DFT results

hybrid DFT (HSE06) predicts that a neutral S vacancy (site 3 of 3) in TiSn3S7Se (R3m) (24-atom cell) has a calculated widest gap near the Fermi level of 0.790 eV and a calculated gap between filled and empty levels of 0.790 eV.